Calculated properties

triclinic C18H16N2O4 (P-1), at 4.5 GPa / PET-OMat-S+D3(BJ) (machine-learned potential) (remark: without LO-TO splitting) / maximum zone-center phonon frequency (no LO-TO splitting) 3217 cm-1
HgPb3S3Se (R3m) / rev-vdW-DF2 / computed energy band gap 0.52 eV
LaCrCl2F4 (I4/mmm), spins ferromagnetic / PBEsol+U / magnetization M 0.38 μB/atom
tetragonal Ba1 La1 S5 Ti2 (P4/mmm) / SCAN / electronic density of states near the Fermi level (within about 0.2 eV) 0.443 states/eV per atom
Bi2 Ge2 Se5, 2D sheet, +0.5% biaxial strain in its plane / TPSS / electron affinity (EA) 4.96 eV
trigonal Al2 In1 N4 Y1 (P3m1), +1.5% biaxial strain in the (0001) plane / AK13 / one-third of the trace of the high-frequency dielectric tensor 5.279 / n∞ (orientational average) 2.298
monoclinic Cs3 Na1 O8 (C2/m) / DFT-PBEsol / volume 19.8 Å^3/atom
monoclinic Hg1 S2 Te3 Zn4 (Cm), -1.5% biaxial strain in the (001) plane / DFT-PBEsol / volume 25.0 Å^3/atom
cubic Al1 Cu4 (P213), -1% biaxial strain in the (110) plane / DFT-r2SCAN / volume 12.1 Å^3/atom
tetragonal B2 Co2 La1 Lu2 O3 (I4/mmm) / DFT-r2SCAN / electronic density of states near the Fermi level (within about 0.2 eV) 0.266 states/eV per atom
scandium(III) chloride, 2D sheet / HSEsol / electron affinity (EA) 3.73 eV
cubic calcium fluorotitanate (Fm-3m) / RPA@r2SCAN / formation energy -3.74 eV atom⁻¹